DFT results

DFT-PBEsol run on baddeleyite-type NbNO (P21/c), (010) surface, 10.0 Å film finished: surface formation energy = 2.93 J m⁻²
DFT-PBEsol run on SnSi2O6 (C2/c), neutral V_Si, 36-atom host supercell finished: average outward displacement of the defect's nearest neighbors = -0.103 angstrom, maximum host-atom displacement = 0.404 angstrom
DFT (LDA) run on Na4H3F(110) surface (P4/mmm), 7.2 Å thick finished: E_vac − E_CBM = 1.24 eV
DFT-PBE run on Bi3Ga2In (P3m1) finished: ΔHf = 0.02 eV atom⁻¹
DFT-PBEsol run on ordered Ta0.25Nb0.75N (P-6m2), C_N (next to 3 Nb and 3 Ta), 1 of 16 replaced finished: cell length a = 2.962 angstrom, c-axis lattice parameter = 11.00 angstrom, average distance from the impurity site to the 6 nearest atoms = 2.186 angstrom, change in average atomic volume = 0.218 %
DFT-PBEsol run on CuAgLa2Sb4 (P-4m2) finished: calculated electronic band gap = 0.00 eV
DFT (r2SCAN) run on orthorhombic barium chloride, neutral V_Cl (12-fold site), 24-atom host supercell finished: total spin moment per cell = 1.003 μB, largest local magnetic moment (spin contribution) = 0.024 μB
DFT-PBEsol run on CuPt-ordered InAs0.5Sb0.5(11-20) surface, 6.7 Å thick finished: surface formation energy = 0.49 J m⁻²
PW91 run on Na4BaSrCd2Sb4 (Pm) (remark: doubtful: it includes the strain energy of another functional's geometry) finished: ΔHf = -0.63 eV atom⁻¹
MACE-MPA-0 (machine-learned potential) run on ordered LiZnAs0.25P0.75 (P-43m) finished: mean atomic volume = 16.3 Å³ per atom
PBE+D3 run on BiGaInI(10-10) surface (P6_3mc), 8.8 Å thick (remark: doubtful: it includes the strain energy of another functional's geometry) finished: surface formation energy = 0.27 J m⁻²
DFT-PBE run on AlIn2P2Sb(100) surface (I4mm), 7.4 Å thick finished: density of states within about 0.2 eV of the Fermi energy = 0.337 states/eV per atom